{"compound": "Ge2 Hf1 O8 Zr1", "space_group": "I-4", "method": "HSE06@PBE", "calculated largest gap near E_F [eV]": 5.896, "calculated occupied-unoccupied gap [eV]": 5.896}
{"compound": "As2 Pd1", "space_group": "I4/mmm", "system": "2D form, 5 layers", "method": "r2SCAN+rVV10", "remark": "doubtful", "DOS within ~0.2 eV of E_F [states/eV per atom]": 0.400}
{"compound": "Pt1 S2", "space_group": "P-3m1", "system": "2D form, 2 layers", "method": "HSE03", "electron affinity [eV]": 4.66}
{"compound": "Hf1 Se2 Te2 Zr1", "space_group": "P2/m", "system": "2D form, 2 layers", "method": "PBE+D3(BJ)", "cleavage energy [J m-2]": 0.50}
{"compound": "Ge1 O10 Sn1 W2", "space_group": "Pm", "method": "SevenNet-0 (machine-learned potential)", "mean atomic volume [Å^3/atom]": 18.2}
{"compound": "cubic BaF2", "system": "neutral Li interstitial (Li_{i}), 24-atom cell, F-rich", "method": "SevenNet-0 (machine-learned potential)", "formation energy [eV]": 0.75}
{"compound": "Al2InNP2", "space_group": "Pm", "method": "DFT (r2SCAN)", "formation energy from the elements [eV atom⁻¹]": -0.59}
{"compound": "vacancy-ordered double perovskite Cs2TeCl6", "system": "In-on-Te substitution (In_{Te}), 1 in 4", "method": "DFT (r2SCAN)", "energy of substitution [eV]": -1.53}